Calculated properties

Formula & Symmetry & Method & Formation energy [eV/atom] \\
\hline
ordered CeGa0.5Al2.5 & Amm2, orthorhombic & DFT (r2SCAN) & -0.48 \\
Li2CaCeTe4 & P2/m & r2SCAN+rVV10 & -1.40 \\
Ca3Ni2Sn3 & C2/m, monoclinic & DFT (r2SCAN) & -0.53 \\
CaLaCu2 & P6_3/mmc, hexagonal & DFT (r2SCAN) & -0.09 \\
Y2O2(CO3) & Ama2, orthorhombic & DFT (r2SCAN) & -3.06 \\
Mg4AuBi & P4/mmm, tetragonal & DFT (r2SCAN) & -0.39 \\
Rb3Hg2F9 & P-3m1, trigonal & DFT (r2SCAN) & -2.02 \\
CrPd6Pt2 & P-1 & DFT (r2SCAN) & -0.12 \\
CuNiGaF6 & P-31c, trigonal & r2SCAN+U & -2.26 \\
Sr2NiCu3 & Fmmm, orthorhombic & DFT (r2SCAN) & 0.01 \\
Rh2Ir3Pt2 & Cmmm, orthorhombic & DFT (r2SCAN) & 0.04 \\
CuMg2Cl6 & C2/m, monoclinic & r2SCAN+rVV10 & -1.73 \\
Y3Sc2S7 & C2/m & DFT (r2SCAN) & -2.32 \\
(NH4)2PO2NH2S & P-1, triclinic & r2SCAN+rVV10 & -0.76 \\
BeCrSnF6 & P1, triclinic & r2SCAN+U+rVV10 & -2.84 \\
La2Ni2Ga3Sn & Cmmm, orthorhombic & DFT (r2SCAN) & -0.65 \\
Ti3Ir & Fm-3m, cubic & DFT (r2SCAN) & -0.62 \\
Hf5FeZn4 & P4/mmm, tetragonal & DFT (r2SCAN) & -0.23 \\
Ta4Nb3Sn & P4/mmm, tetragonal & DFT (r2SCAN) & -0.02 \\
C10H8O4 & C2/c, monoclinic & r2SCAN+rVV10 & -0.25 \\
Sr8Ga2P & C2/m, monoclinic & DFT (r2SCAN) & -0.42 \\
Rb2NaCrBr6 & Fm-3m, cubic & r2SCAN+U+rVV10 & -1.57 \\
Na2Mg(SeO4)2·2H2O & P-1, triclinic & DFT (r2SCAN) & -1.40 \\
NiCo2Ti3(PO4)6 & R3 & r2SCAN+U & -2.53 \\